1. PtCoGeSi (P4mm, #99): GGA-PBEsol density of states N(E) averaged over approximately E$_F$ ± 0.2 eV 0.553 states/eV per atom, Fermi-surface average of v$_F$ 3.330 10⁵ m/s
2. AgCuS2 (P21/c): GGA-PBE density of states N(E) averaged over approximately E$_F$ ± 0.2 eV 0.394 states/eV per atom
3. AgIn$_3$ (Immm, #71): r2SCAN+rVV10 density of states N(E) averaged over approximately E$_F$ ± 0.2 eV 0.368 states/eV per atom
4. V4Zn5 (I4/mmm), +0.8% biaxial strain in the (001) plane: AM05 density of states N(E) averaged over approximately E$_F$ ± 0.2 eV 0.671 states/eV per atom
5. TaCuBr$_2$F (P2/m, #10), on the lattice of VCuBr2F: AM05+U (remark: doubtful: a missing or small moment may come from starting with too little spin, or none) density of states N(E) averaged over approximately E$_F$ ± 0.2 eV 0.940 states/eV per atom
6. ReMoS$_2$Te$_2$ (P3m1, #156): optB88-vdW density of states N(E) averaged over approximately E$_F$ ± 0.2 eV 0.525 states/eV per atom
7. WSnSe4 (P-6m2), -2.4% biaxial strain in the (0001) plane: LDA density of states N(E) averaged over approximately E$_F$ ± 0.2 eV 0.403 states/eV per atom, avg. in-plane stress (+ = tension) -0.841 GPa
8. fcc elemental ruthenium: r2SCAN+rVV10 density of states N(E) averaged over approximately E$_F$ ± 0.2 eV 1.026 states/eV per atom, Fermi-surface average of v$_F$ 7.134 10⁵ m/s, Hill-averaged shear modulus G$_H$ 205.0 GPa, Hill-averaged Young's modulus 512.9 GPa, elastic modulus C$_{11}$ 521.4 GPa, elastic modulus C$_{12}$ 254.1 GPa [experiment: Ru (P63/mmc): shear modulus = 172.6 GPa; Ru (cph, P63/mmc): Young's modulus = 417 GPa]
9. TiSSe (P-3m1, #164), on the lattice of ZrSSe: GGA-PBE (remark: doubtful) density of states N(E) averaged over approximately E$_F$ ± 0.2 eV 0.207 states/eV per atom
10. Pd$_3$Ga (Pm-3m, #221): WC density of states N(E) averaged over approximately E$_F$ ± 0.2 eV 0.913 states/eV per atom, Fermi-surface average of v$_F$ 3.120 10⁵ m/s
11. technetium mononitride (P6$_3$/mmc, #194): WC density of states N(E) averaged over approximately E$_F$ ± 0.2 eV 0.640 states/eV per atom, Fermi-surface average of v$_F$ 5.477 10⁵ m/s
12. Pt$_2$CuAl$_5$ (Pm, #6), on the lattice of Ni2CuAl5: GGA-PBEsol density of states N(E) averaged over approximately E$_F$ ± 0.2 eV 0.287 states/eV per atom
13. InGaPSb (R3m), +2.25% uniaxial strain along [0001]: LDA density of states N(E) averaged over approximately E$_F$ ± 0.2 eV 0.180 states/eV per atom, Fermi-surface average of v$_F$ 4.063 10⁵ m/s
14. antiperovskite La$_3$AlC, +1.5% biaxial strain in the (001) plane: PBEsol+SOC density of states N(E) averaged over approximately E$_F$ ± 0.2 eV 0.780 states/eV per atom
15. Ga$_4$N$_3$Sb (P3m1, #156): r2SCAN+rVV10 density of states N(E) averaged over approximately E$_F$ ± 0.2 eV 0.122 states/eV per atom
16. La$_3$Tl (Pm-3m, #221): vdW-DF-cx density of states N(E) averaged over approximately E$_F$ ± 0.2 eV 1.427 states/eV per atom, Fermi-surface average of v$_F$ 2.771 10⁵ m/s
17. Ba$_2$TiRuO$_6$ (Pmm2, #25), +2.25% shear strain between [010] and [100]: GGA-PBE density of states N(E) averaged over approximately E$_F$ ± 0.2 eV 0.400 states/eV per atom, highest spin moment of any atom 0.000 μ_B
18. Li$_2$FeCoO$_4$ (I-4m2, #119): AM05 density of states N(E) averaged over approximately E$_F$ ± 0.2 eV 0.618 states/eV per atom, spin polarization P close to the Fermi level -51.15 %, highest spin moment of any atom 2.538 μ_B
19. Ge$_2$C$_3$ (R3m, #160): rev-vdW-DF2 density of states N(E) averaged over approximately E$_F$ ± 0.2 eV 0.127 states/eV per atom
20. Ag$_2$CuSn (Pmm2, #25), +2% biaxial strain in the (010) plane: GGA-PBE density of states N(E) averaged over approximately E$_F$ ± 0.2 eV 0.288 states/eV per atom, avg. in-plane stress (+ = tension) 2.310 GPa
21. SiSn (Cm, #8), +1% biaxial strain in the (100) plane: GGA-PBEsol density of states N(E) averaged over approximately E$_F$ ± 0.2 eV 0.064 states/eV per atom, strain-induced change in total energy 2.060 meV atom⁻¹, avg. in-plane stress (+ = tension) 1.261 GPa
22. TiZrGe$_2$ (Cmmm, #65), at 5 GPa: GGA-PBE density of states N(E) averaged over approximately E$_F$ ± 0.2 eV 0.510 states/eV per atom, Fermi-surface average of v$_F$ 3.410 10⁵ m/s
23. antiperovskite Co$_3$SnC (Pm-3m, #221), +2.4% biaxial strain in the (001) plane: LDA density of states N(E) averaged over approximately E$_F$ ± 0.2 eV 1.009 states/eV per atom, spin polarization P close to the Fermi level 4.11 %, highest spin moment of any atom 0.411 μ_B
24. CaY (Pm-3m), -1% uniaxial strain along [110]: GGA-PBE density of states N(E) averaged over approximately E$_F$ ± 0.2 eV 1.692 states/eV per atom, Fermi-surface average of v$_F$ 2.276 10⁵ m/s, strain-induced change in total energy 0.243 meV atom⁻¹, uniaxial stress σ (positive in tension) -0.254 GPa